Al(C2H5)2 adsorbed on Al/Sc-terminated Al3Sc(111) | rev-vdW-DF2 (remark: this method missed its lab check) | formation energy (against Al(s), CH4(g) and H2(g)) 1.71 eV
cyclic adsorbate cyclo[CH2CH2CH2CH2CH] on a Co(0001) slab | optB88-vdW//rev-vdW-DF2 (remark: the same calculation in rev-vdW-DF2 missed its lab check) | formation energy (against CH4(g) and H2(g)) 3.60 eV
adsorbed AlFI on Al/Ir-terminated IrAl(110) | rev-vdW-DF2 (remark: this method missed its lab check; some starts fell apart, so it may be short-lived) | formation energy (against Al(s), HF(g), HI(g) and H2(g)) -4.43 eV
adsorbed Al(CH3)2 on Al/Rh-terminated RhAl(110) | RPBE//rev-vdW-DF2 (remark: the same calculation in rev-vdW-DF2 missed its lab check) | formation energy (against Al(s), CH4(g) and H2(g)) 0.62 eV
CH2OH* on F-precovered Mo(110), 10.7 F nm⁻², surface cell area 1.12 nm² | r2SCAN+rVV10//rev-vdW-DF2 (remark: the same calculation in rev-vdW-DF2 missed its lab check on clean surfaces; the layer rearranges into a higher form than its reference, and a lower one may exist; the layer has a lower arrangement that the search missed) | formation energy (against CH4(g), H2O(g) and H2(g)) 0.72 eV | change in adsorption energy from the clean surface (positive if weaker) 0.25 eV
amorphous gallium zinc oxide (1:1 Ga:Zn) with one O replaced by N, O site with d(O–Ga) = 1.79 Å and d(O–Zn) = 1.90, 1.95 Å in the defect-free cell, ε_F at CBM, μ = ½E(N2) and ½E(O2) | r²SCAN (remark: a learned potential made the glass; not checked against measurements, and a related check on crystals missed; a single hole may be bound too weakly; one site in one model) | formation energy (charge 0) 4.44 eV
Cl on O's site in amorphous In-Ga-Zn oxide (In:Ga:Zn = 3:2:1), mean over sites, Fermi level at the conduction band minimum, against ½Cl2 and ½O2 | HISS (remark: a learned potential made the glass; not checked against measurements; some of its traps are shallow in r2SCAN, and may ionise in a larger cell) | formation energy (charge -1) 3.49 eV
RuHF4/Ru(0001) adsorption system | r2SCAN+rVV10//rev-vdW-DF2 (remark: the same calculation in rev-vdW-DF2 missed its lab check) | formation energy (against Ru(s), HF(g) and H2(g)) -0.96 eV
Si-terminated PtSi(011) slab (axes b < a < c) carrying adsorbed SiHF2 | optB88-vdW//rev-vdW-DF2 (remark: the same calculation in rev-vdW-DF2 missed its lab check) | formation energy (against HF(g), SiH4(g) and H2(g)) -3.43 eV
F interstitial in an amorphous In-Ga mixed oxide (In:Ga = 1:1 by moles of metal), fluoride site at q = -1, F–In bond lengths 2.17, 2.18 and 2.24 Å, E_F at the CBM, referenced to ½F2 | DD-PBE0 (remark: a learned potential made the glass; not checked against measurements; one site in one model) | formation energy (charge -1) -3.40 eV
additional H adatom on Rh(111) already carrying 13.9 H atoms/nm², surface cell area 1.01 nm² | rev-vdW-DF2 (remark: this method missed its lab check on clean surfaces) | formation energy (against H2(g)) -0.47 eV | change in adsorption energy from the clean surface (positive if weaker) 0.05 eV
CH2NC/Ni(111) adsorption system | rev-vdW-DF2 (remark: this method missed its lab check) | formation energy (against CH4(g), NH3(g) and H2(g)) 3.12 eV